[binary-encounter-Bethe (BEB) theory on G0W0 levels//ωB97X-D3(BJ)] gaseous SiH(SiH3)2, name: hydridobis(silyl)silicon (remark: this method missed its lab check): peak total electron-impact ionization cross section = 13.9 Å²
[binary-encounter-Bethe (BEB) theory on G0W0 levels//ωB97X-D3(BJ)] gaseous ZnMe(OPh), name: methyl(phenoxo)zinc (remark: this method missed its lab check): peak total electron-impact ionization cross section = 21.6 Å²
[binary-encounter-Bethe (BEB) theory on G0W0 levels//ωB97X-D3(BJ)] gaseous AlMe(SH), name: methyl(sulfanyl)aluminium (remark: this method missed its lab check): peak total electron-impact ionization cross section = 11.3 Å²
[binary-encounter-Bethe (BEB) theory on G0W0 levels//ωB97X-D3(BJ)] gaseous In(OiPr)3, name: triisopropoxoindium (remark: this method missed its lab check): peak total electron-impact ionization cross section = 36.1 Å²
[binary-encounter-Bethe (BEB) theory on G0W0 levels//ωB97X-D3(BJ)] gaseous Ru(allyl), name: (allyl)ruthenium (remark: not checked against measurements): peak total electron-impact ionization cross section = 17.7 Å², electron energy at the peak of the ionization cross section = 66 eV
[binary-encounter-Bethe (BEB) theory on G0W0 levels//ωB97X-D3(BJ)] gaseous LaMe3, name: trimethyllanthanum (remark: not checked against measurements): peak total electron-impact ionization cross section = 18.2 Å², electron energy at the peak of the ionization cross section = 63 eV
[binary-encounter-Bethe (BEB) theory on Hartree-Fock orbitals with an ωB97M-V threshold] gaseous SbH2, name: antimony dihydride (remark: this method missed its lab check): peak total electron-impact ionization cross section = 5.99 Å²
[binary-encounter-Bethe (BEB) theory on Hartree-Fock orbitals with an ωB97M-V threshold] gaseous BrNO, name: nitrosyl bromide (remark: this method missed its lab check): peak total electron-impact ionization cross section = 6.76 Å²